Computed values

- Cs2NaTbCl6 (Fm-3m): a search for hops corrected in HSE06 (with a learned potential, which alone relaxed some or all structures) migration barrier for Cl by vacancies along the easiest path, by HSE06 0.707 eV
- LiHgAsO4 (Pnma): optB86b-vdW formation energy -1.31 eV/atom
- tetragonal SrHfO3 (I4/mcm), Cs on Sr's site: r2SCAN, against HSE06's band edges defect's acceptor level, above the valence-band top 0.81 eV, defect's deepest level, from the nearer band edge 0.81 eV
- calcium metavanadate (111) surface (C2/m): r²SCAN surface energy 0.50 J/m2
- Ge1 Mg1 Rh2 (110) surface (Fm-3m): r²SCAN work function 4.41 eV
- Cu3 K1 Te2 (C2/m): r²SCAN formation energy -0.40 eV/atom
- Pa1 Ru3 Sc3 (10-11) surface (R3m): r²SCAN surface energy 1.54 J/m2
- Cl1 Gd1 O4 W1 (C2/m): r²SCAN volume 17.9 Å³/atom
- perovskite NaSbO3 (Pnma): HSE06 computed least direct gap 3.02 eV, computed band gap with spin-orbit coupling 3.03 eV; vs observed: NaSbO3 (ilmenite, R-3): band gap 3.6 eV
- Cu8 Ga7 O16 Rh1 (P1): r²SCAN shear modulus 33 GPa, Young's modulus 87 GPa
- L12 FeNi<sub>3</sub> (111) surface (Pm-3m): r²SCAN (remark: on (111), next to Fe and Ni) barrier to splitting adsorbed N2 in r2SCAN 2.05 eV, barrier to splitting gaseous N2 in r2SCAN 1.83 eV, energy of N2's fragments side by side in r2SCAN 0.96 eV, transition-state energy for splitting N2 in r2SCAN 1.826 eV
- strontium germanate (Pm-3m): DD-r2SCANH with spin-orbit coupling excess of the least direct gap over the band gap by DD-r2SCANH 0.69 eV
- Ga2 O1 Sc6 (110) surface (Fm-3m): r2SCAN+rVV10 work function 2.94 eV
- Na1 O3 Pa1 (Pm-3m): r2SCAN+rVV10 shear modulus 60 GPa, Young's modulus 159 GPa
- calcium scandate (Fd-3m): HSE06 computed least direct gap 5.82 eV
- Lu4 S3 Si1 (I4/mmm): PBEsol bulk modulus 97 GPa
- Mg2Ge3O8 (P4332): HSE06 computed band gap 5.41 eV
- Cu5 La1 Si3 (Pnma): a learned potential, on slabs that it relaxed and DFT didn't mean surface energy of the equilibrium shape, from slabs that a learned potential relaxed and DFT didn't 1.544 J/m², share of the equilibrium shape on its main form of face, from slabs that a learned potential relaxed and DFT didn't 33 %, flatness of the equilibrium shape, from slabs that a learned potential relaxed and DFT didn't 1.03, elongation of the equilibrium shape, from slabs that a learned potential relaxed and DFT didn't 1.04, sphericity of the equilibrium shape, from slabs that a learned potential relaxed and DFT didn't 0.97
- Mo6 Na1 Se8 (P1): r2SCANh computed band gap 0.00 eV
- sodium gadolinium tungstate (I-4): r2SCAN+U+rVV10 density 7.38 g/cm³, energy above competing phases -33 meV/atom
- CdRh2O4 (Fd-3m): r²SCAN shear modulus 44 GPa, Young's modulus 122 GPa
- Ag1 Cu4 Zr1 (F-43m): r²SCAN computed band gap 0.00 eV
- Hf1 N1 Zr4 (20-21) surface (P6<sub>3</sub>/mmc): r²SCAN surface energy 1.88 J/m2
- GaTi8N4 (I4/m): LDA shear modulus 77 GPa, Young's modulus 203 GPa